Simulation summary

HfPt7Cu (P312); DFT-r2SCAN; magnetization M: 0.00 μB/atom
orthorhombic intermetallic Nb7Ir22Zn7 (001) surface (No. 47); DFT-r2SCAN; H adsorption energy (r2SCAN): -0.81 eV